First-principles data

Task: estimate the PET-OMat-S (machine-learned potential) result for an atomically thin sheet of Mo<sub>2</sub>WS<sub>6</sub> (+4.5% equibiaxial in-plane strain).
Answer: E<sub>strain</sub> 54.36 meV per atom and mean normal membrane stress (tension positive) 6.232 N/m

Q: What does MACE-MPA-0+D3(BJ) (machine-learned potential) give for ZnCdMg<sub>2</sub>O<sub>4</sub> in Pm, monoclinic (-0.8% uniaxial strain parallel to [100])?
A: The E<sub>strain</sub> is 0.268 meV per atom and the uniaxial stress (+ tensile, − compressive) is -0.817 GPa.

Task: estimate the PET-MAD-S 1.6 (machine-learned potential) result for BaZnO2 in P3121 (-2.4% biaxial strain in the (10-10) plane, other dimensions held).
Answer: E<sub>strain</sub> 13.12 meV per atom and average in-plane normal stress (+ tensile, − compressive) -5.483 GPa

Q: What does PET-OMat-S (machine-learned potential) give for chalcopyrite CdSiAs2 in I-42d (-0.75% biaxial strain in the (100) plane)?
A: The E<sub>strain</sub> is 0.698 meV per atom and the average in-plane normal stress (+ tensile, − compressive) is -0.630 GPa.

Task: estimate the DFT-PBEsol result for corundum-type vanadium trioxide ((11-20) in-plane biaxial strain of +1%) (remark: doubtful).
Answer: E<sub>strain</sub> 2.282 meV per atom and average in-plane normal stress (+ tensile, − compressive) 4.130 GPa

Q: What does PET-OMat-S (machine-learned potential) give for ZnCd<sub>6</sub>S<sub>2</sub>Se<sub>5</sub> in R3m, rhombohedral ((0001) in-plane biaxial strain of -3.6%)?
A: The E<sub>strain</sub> is 20.03 meV per atom and the average in-plane normal stress (+ tensile, − compressive) is -3.280 GPa.

Q: What does DFT (r2SCAN) give for Zn<sub>7</sub>Pt in Fm-3m, cubic ((110) in-plane biaxial strain of +0.5%) (remark: doubtful: the k-mesh, or the interpolation on it, may be too coarse)?
A: The E<sub>strain</sub> is 0.300 meV per atom and the average in-plane normal stress (+ tensile, − compressive) is 0.884 GPa.

Q: What does DFT-PBEsol give for NaCaIrH6 in P4/nmm (+1.6% biaxial strain in the (001) plane)?
A: The E<sub>strain</sub> is 1.450 meV per atom and the average in-plane normal stress (+ tensile, − compressive) is 1.437 GPa.

Task: estimate the MACE-MPA-0 (machine-learned potential) result for SnCo<sub>4</sub>Nb<sub>8</sub>Sb<sub>3</sub> in Cm, monoclinic (-3.6% biaxial (100) strain at constant perpendicular cell length).
Answer: E<sub>strain</sub> 60.16 meV per atom and average in-plane normal stress (+ tensile, − compressive) -17.18 GPa

Q: What does MACE-MPA-0 (machine-learned potential) give for Al<sub>3</sub>CrCd<sub>2</sub>O<sub>8</sub> in R-3m, rhombohedral (applied [11-20]–[0001] shear of +3.38%)?
A: The E<sub>strain</sub> is 2.335 meV per atom and the stress in shear is 1.998 GPa.

Q: What does SevenNet-l3i5 (machine-learned potential) give for zinc-blende beryllium sulphide ((001) in-plane biaxial strain of +1%)?
A: The E<sub>strain</sub> is 1.207 meV per atom and the average in-plane normal stress (+ tensile, − compressive) is 1.324 GPa.

Q: What does PET-OMat-S (machine-learned potential) give for monoclinic BaCaGeS4 in P21/m (uniaxially strained by -2% along [100])?
A: The E<sub>strain</sub> is 1.574 meV per atom and the uniaxial stress (+ tensile, − compressive) is -0.951 GPa.

Q: What does PET-MAD-S 1.6 (machine-learned potential) give for GeSiCSn in I2<sub>1</sub>2<sub>1</sub>2<sub>1</sub>, orthorhombic (-1% uniaxial strain parallel to [010])?
A: The E<sub>strain</sub> is 0.734 meV per atom and the uniaxial stress (+ tensile, − compressive) is -1.370 GPa.

Task: estimate the DFT-PBEsol result for potassium tantalum oxide (KTaO<sub>3</sub>) in Pm-3m, cubic ((110) in-plane biaxial strain of +2%).
Answer: E<sub>strain</sub> 11.88 meV per atom and average in-plane normal stress (+ tensile, − compressive) 7.438 GPa

Task: estimate the GAM result for Bi<sub>2</sub>TeO<sub>6</sub> in Cmce, orthorhombic ((100) in-plane biaxial strain of -1%).
Answer: E<sub>strain</sub> 2.310 meV per atom and average in-plane normal stress (+ tensile, − compressive) -2.249 GPa

Task: estimate the PET-OMat-S (machine-learned potential) result for Ti<sub>4</sub>N<sub>3</sub>SO in Cm, monoclinic ((001) in-plane biaxial strain of -0.8%).
Answer: E<sub>strain</sub> 1.773 meV per atom and average in-plane normal stress (+ tensile, − compressive) -3.013 GPa

Task: estimate the PET-MAD-S 1.6+D3(BJ) (machine-learned potential) result for NaCl-type potassium bromide (uniaxial strain ∥ [111]: +3%, transverse dimensions constant).
Answer: E<sub>strain</sub> 2.324 meV per atom and uniaxial stress (+ tensile, − compressive) 0.693 GPa

Q: What does rev-vdW-DF2 give for tin(II) sulfide (SnS) in Imm2, orthorhombic (+1% uniaxial strain parallel to [001])?
A: The E<sub>strain</sub> is 0.415 meV per atom and the uniaxial stress (+ tensile, − compressive) is 0.626 GPa.

Q: What does DFT (r2SCAN) give for Pd<sub>2</sub>Ta<sub>5</sub> in I4/mmm, tetragonal (+2.4% uniaxial strain parallel to [100]) (remark: doubtful)?
A: The E<sub>strain</sub> is 5.142 meV per atom.

Task: estimate the PET-OMAD-S (machine-learned potential) result for InScZnO4 in R3m (+2% biaxial strain in the (0001) plane, other dimensions held).
Answer: E<sub>strain</sub> 11.62 meV per atom and average in-plane normal stress (+ tensile, − compressive) 7.036 GPa

Q: What does ADP (force field) give for TaCu5 in P-62m (+3% uniaxial strain along [0001], other dimensions held) (remark: doubtful: it relaxed to a cell whose proportions differ from the given one's by over 8%)?
A: The E<sub>strain</sub> is 9.968 meV per atom and the uniaxial stress (+ tensile, − compressive) is 7.337 GPa.

Q: What does DFT-PBEsol give for Zn<sub>2</sub>CdMgO<sub>4</sub> in Pm, monoclinic ((010) in-plane biaxial strain of -1%)?
A: The E<sub>strain</sub> is 1.422 meV per atom and the average in-plane normal stress (+ tensile, − compressive) is -1.554 GPa.

Task: estimate the MACE-MPA-0+D3(BJ) (machine-learned potential) result for AlInO<sub>3</sub> in R3c, rhombohedral ((10-10) in-plane biaxial strain of -2%).
Answer: E<sub>strain</sub> 7.822 meV per atom and average in-plane normal stress (+ tensile, − compressive) -6.175 GPa

Task: estimate the PET-OMAD-S (machine-learned potential) result for Ga3Al5PAs7 in Pm (+1.6% uniaxial strain along [001], other dimensions held).
Answer: E<sub>strain</sub> 2.336 meV per atom and uniaxial stress (+ tensile, − compressive) 2.046 GPa

Q: What does DFT-PBEsol give for PdSrBr<sub>6</sub> in R-3, rhombohedral (uniaxial strain ∥ [1-100]: +2%, transverse dimensions constant)?
A: The E<sub>strain</sub> is 1.078 meV per atom and the uniaxial stress (+ tensile, − compressive) is 0.684 GPa.

Task: estimate the EAM (force field) result for Cu<sub>9</sub>NiPt<sub>2</sub> in Cmmm, orthorhombic ((001) in-plane biaxial strain of +3%).
Answer: E<sub>strain</sub> 7.206 meV per atom and average in-plane normal stress (+ tensile, − compressive) 2.938 GPa

Task: estimate the Hartree-Fock+SOC result for tantalum phosphide (TaP) in I4<sub>1</sub>md, tetragonal (+2% uniaxial strain parallel to [001]).
Answer: E<sub>strain</sub> 7.640 meV per atom and uniaxial stress (+ tensile, − compressive) 8.320 GPa

Q: What does DFT (r2SCAN) give for Al<sub>2</sub>Ru in I4/mmm, tetragonal (+1% uniaxial strain parallel to [001])?
A: The E<sub>strain</sub> is 0.948 meV per atom and the uniaxial stress (+ tensile, − compressive) is 2.276 GPa.

Q: What does MACE-MPA-0 (machine-learned potential) give for DyTi2InGa3 in Fmm2 (+3.6% shear strain between [001] and [010])?
A: The E<sub>strain</sub> is 2.558 meV per atom and the stress in shear is 1.215 GPa.

Task: estimate the rev-vdW-DF2 result for TaTi2Se4Te2 in P3m1 (-2% biaxial strain in the (0001) plane).
Answer: E<sub>strain</sub> 7.748 meV per atom and average in-plane normal stress (+ tensile, − compressive) -2.336 GPa

Task: estimate the DFT (r2SCAN) result for TlBiF<sub>6</sub> in Fm-3m, cubic (+1.2% uniaxial strain parallel to [001]).
Answer: E<sub>strain</sub> 1.353 meV per atom and uniaxial stress (+ tensile, − compressive) 2.066 GPa

Task: estimate the DFT (r2SCAN) result for Cs2LiRhF6 in P-3m1 (+2% uniaxial strain along [11-20]).
Answer: E<sub>strain</sub> 0.466 meV per atom and uniaxial stress (+ tensile, − compressive) 0.710 GPa